First-principles data

compound & system & functional & remark & segregation energy at the preferred site with respect to the substitutional position in bulk Cu (negative = exothermic) [eV] \\
\hline
Hf at the [001] Σ13 (320) symmetric tilt grain boundary in fcc Cu & 1 solute atom per 0.69 nm² & DFT-r2SCAN & this method missed its lab check & -1.15 \\
Re at the Cu(111)/TiN(111) coincidence interface with Ti-terminated TiN & A = 0.66 nm² per solute, coincidence lattice of 4:3 surface meshes, azimuthal rotation 30°, TiN strained by -2.4% and -2.4% & RPBE & not checked against measurements; an idealized interface, with no sites tried inside the TiN & -1.06 \\
Ca solute at the Cu(111)∥bcc-Ta(110) CSL interface & areal solute density 1/0.78 nm⁻², commensurate 14:10 surface cells, θ = 10.2°, ε(Ta) = 3.1%, -2.7% & DFT-r2SCAN & not checked against measurements; an idealized interface, with no sites tried inside the Ta & -0.45 \\
Ru at the Cu(111)/α-Al2O3(0001) coincidence interface with O-terminated α-Al2O3 & A = 0.72 nm² per solute, coincidence lattice of 13:4 surface meshes, azimuthal rotation 13.9°, Al2O3 strained by -4.2% and -4.2% & DFT-PBEsol & not checked against measurements; an idealized interface, with no sites tried inside the Al2O3 & -0.81 \\
Re at the Cu/TaN coincidence phase boundary, (111) plane of Cu against the Ta-terminated (0001) plane of WC-type TaN & A = 0.66 nm² per solute, coincidence lattice of 4:3 surface meshes, azimuthal rotation 30°, TaN strained by -0.6% and -0.6% & DFT-PBEsol & not checked against measurements; an idealized interface, with no sites tried inside the TaN & -1.28 \\